First-principles data

Q: What does harmonic transition-state theory on rev-vdW-DF2 give for the surface reaction SiH₂Cl₂* → SiH₂Cl* + Cl* over Si-terminated TaSi₂(101̄2) with a preadsorbed Cl density of 9.2 per nm² (surface cell area 1.53 nm²) (remark: this method missed its lab check on clean surfaces' barriers; the surface itself rearranges; the layer rearranges into a higher form than its reference, and a lower one may exist; an adsorbed state may be short-lived; the layer has a lower arrangement that the search missed; counts from the reactant's rearranged layer; the top may be too high, as its layer is in a higher form than the reactant's; may include a further rebuilding of the surface; the layer is metastable; only an estimate, as no saddle converged)?
A: The 300 °C reverse rate constant per site at unit coverages, log10(k/s⁻¹) is -2.0.

Task: estimate the harmonic transition-state theory on RPBE//rev-vdW-DF2 result for the reaction Co(cyclo[C(CHCH3)CHCHCHCH])* → Co* + cyclo[C(CHCH3)CHCHCHCH]* on Co/Si-terminated CoSi2(110).
Answer: 300 °C reverse rate constant per site at unit coverages, log10(k/s⁻¹) 7.6

Task: estimate the harmonic transition-state theory on RPBE//rev-vdW-DF2 result for the reaction SiH3Cl* → SiH3* + Cl* on Si-terminated PtSi(011) (axes b < a < c) precovered with 3.8 CH2CHCH2 per nm² (surface cell area 1.58 nm²) (remark: the barrier may be too high, as the path starts above the reactants' lowest state).
Answer: 300 °C reverse rate constant per site at unit coverages, log10(k/s⁻¹) -7.0 and log10 of the reactive uptake coefficient at 300 °C, excluding site blocking by the layer -18.9

Q: What does harmonic transition-state theory on r2SCAN+rVV10//rev-vdW-DF2 give for the reaction Zr(C2H5)CpCl2* → Zr(C2H4)CpCl2* + H* on Al-terminated D023-ZrAl3(110) (remark: the same calculation in rev-vdW-DF2 missed its lab check on barriers; the barrier may be too low, as DFT didn't follow the whole path; the barrier may be far too high, as the path may not begin at the reactant's lowest pose)?
A: The 300 °C reverse rate constant per site at unit coverages, log10(k/s⁻¹) is 3.6.

Q: What does harmonic transition-state theory on RPBE//rev-vdW-DF2 give for the elementary step *SiBrI₃ → *SiBrI₂ + *I on the Si/Ti-terminated (131) facet of TiSi₂ (C54 structure, a < b < c) (remark: it probably has a faster way to split; an earlier saddle may be higher; a reactant or product has no intact minimum; further bonds break past the saddle)?
A: The 300 °C reverse rate constant per site at unit coverages, log10(k/s⁻¹) is 0.8.

Q: What does harmonic transition-state theory on rev-vdW-DF2 give for the reaction Ni(tmeda)Cl₂* + Al(C₂H₅)₃* → Ni(tmeda)Cl* + Al(C₂H₅)₃Cl* on Al-terminated Ni₂Al₃(101̄1) (tmeda: tetramethylethylenediamine) (remark: this method missed its lab check on barriers; only an estimate, as no saddle converged; a reactant or product has no intact minimum)?
A: The 300 °C reverse rate constant per site at unit coverages, log10(k/s⁻¹) is 3.5.

Q: What does harmonic transition-state theory on optB88-vdW//rev-vdW-DF2 give for N₂H₄* + F* → NH₂NH* + HF* on Ru(0001) predosed to 11.8 F per nm² (surface cell area 1.02 nm²) (remark: the same calculation in rev-vdW-DF2 missed its lab check on clean surfaces' barriers; an adsorbed state may be short-lived)?
A: The 300 °C reverse rate constant per site at unit coverages, log10(k/s⁻¹) is 3.5.

Q: What does harmonic transition-state theory on r2SCAN+rVV10//rev-vdW-DF2 give for the dissociation of adsorbed SiH₃CH₃ into adsorbed SiH₂CH₃ and H on the Nb-covered, Si-terminated NbSi₂(101̄2) surface (16.9 Nb nm⁻²) (surface cell area 1.53 nm²) (remark: the same calculation in rev-vdW-DF2 missed its lab check on clean surfaces' barriers; the surface itself rearranges; the layer rearranges into a lower form than its reference; an adsorbed state may be short-lived; the layer is metastable; no saddle, as the path falls straight to the products; may be too fast, as any rise to the separated fragments isn't counted)?
A: The 300 °C reverse rate constant per site at unit coverages, log10(k/s⁻¹) is 4.2.